{"formula": "pyrochlore lutetium stannate", "case": "electrons as charge carriers", "xc": "HSE06 + spin-orbit coupling", "thermopower S with 1e+18 carriers/cm³ at 300 K [μV/K]": -352, "thermopower S with 1e+19 carriers/cm³ at 300 K [μV/K]": -168, "thermopower S with 1e+20 carriers/cm³ at 300 K [μV/K]": -47}
{"formula": "BaCaTe2", "sg": "No. 166", "case": "electrons as charge carriers", "xc": "r2SCAN + spin-orbit coupling", "thermopower S with 1e+18 carriers/cm³ at 900 K [μV/K]": -633, "thermopower S with 1e+19 carriers/cm³ at 900 K [μV/K]": -435, "thermopower S with 1e+20 carriers/cm³ at 900 K [μV/K]": -242, "thermopower S with 1e+21 carriers/cm³ at 900 K [μV/K]": -87}
{"formula": "BaZrF6", "sg": "Cmme", "case": "electrons", "xc": "HSE06 + spin-orbit coupling", "remark": "The electrons are so heavy that they may hop rather than move in bands, which the calculation assumes", "maximum PF/τ at 300 K [×10¹⁰ W/(m K² s)]": 8.3, "maximum PF/τ at 600 K [×10¹⁰ W/(m K² s)]": 10, "maximum PF/τ at 900 K [×10¹⁰ W/(m K² s)]": 11}
{"formula": "B3LaO10Sr4", "sg": "No. 8", "case": "calculated at 300 K", "xc": "r²SCAN", "3rd-order/2nd-order force ratio in percent for thermal displacements with classical statistics": 15, "percent 4-phonon contribution to τ⁻¹ of heat-carrying phonons": 31, "wave-like tunneling share of κL in percent": 29}
{"formula": "CrInSe4Zn", "sg": "No. 74", "xc": "r²SCAN", "specific heat at constant volume at 298 K [J g⁻¹ K⁻¹]": 0.302}
{"formula": "RbBrO3", "sg": "R3m", "xc": "r²SCAN", "highest infrared-active longitudinal optical mode frequency [cm⁻¹]": 836}
{"formula": "α-anhydrous zinc sulfate", "case": "hole carriers", "xc": "HSE06 + spin-orbit coupling", "thermopower S with 1e+18 carriers/cm³ at 300 K [μV/K]": 688, "thermopower S with 1e+19 carriers/cm³ at 300 K [μV/K]": 490, "thermopower S with 1e+20 carriers/cm³ at 300 K [μV/K]": 293, "thermopower S with 1e+21 carriers/cm³ at 300 K [μV/K]": 115}
{"formula": "Ni2O6SrTe", "sg": "No. 146", "case": "calculated at 300 K", "xc": "r2SCAN+U", "3rd-order/2nd-order force ratio in percent for thermal displacements with classical statistics": 14, "percent 4-phonon contribution to τ⁻¹ of heat-carrying phonons": 5, "wave-like tunneling share of κL in percent": 5}
{"formula": "Ga2S2Te", "sg": "No. 9", "xc": "r2SCAN+rVV10", "maximum phonon frequency [cm⁻¹]": 412, "highest longitudinal-optic mode frequency at the Brillouin zone centre [cm⁻¹]": 412, "average phonon frequency [cm⁻¹]": 190, "ΘD from the first moment of the phonon DOS [K]": 365, "width of the largest phonon bandgap [cm⁻¹]": 29, "zero-point vibrational energy [meV atom⁻¹]": 35.4}
{"formula": "AlSbSe3", "sg": "No. 36", "xc": "r2SCAN and r2SCAN+rVV10", "high-frequency dielectric constant": 8.30, "ionic permittivity": 12.9, "refr. index": 2.88, "birefringence Δn": 0.546, "below-bandgap Fresnel reflectance": 0.235, "electronic polarizability αe [Å³ per formula unit]": 23.3}
{"formula": "BaAu2(SO4)4", "sg": "C2/m", "xc": "r²SCAN", "formation energy per atom [eV/atom]": -1.37}
{"formula": "Al2OSi", "sg": "No. 122", "xc": "r2SCAN + spin-orbit coupling", "remark": "The undoped crystal's own electrons and holes change the coefficient by 10 μV/K or more up to 10²⁰ per cm³ at 300 K, up to 10²¹ at 600 K and up to 10²¹ at 900 K, and the second set's often at heavier doping and lower temperature too. Those values hang on the overlap, and on giving electrons and holes the same relaxation time. r2SCAN can close a real gap. HSE06 gives these bands no gap", "intrinsic electrical conductivity in the a direction divided by the relaxation time at 300 K [×10¹⁸ per Ω m s]": 34, "intrinsic electrical conductivity in the a direction divided by the relaxation time at 600 K [×10¹⁸ per Ω m s]": 36, "intrinsic electrical conductivity in the a direction divided by the relaxation time at 900 K [×10¹⁸ per Ω m s]": 40, "undoped electrical conductivity over relaxation time along the c axis at 300 K [×10¹⁸ per Ω m s]": 25, "undoped electrical conductivity over relaxation time along the c axis at 600 K [×10¹⁸ per Ω m s]": 27, "undoped electrical conductivity over relaxation time along the c axis at 900 K [×10¹⁸ per Ω m s]": 30}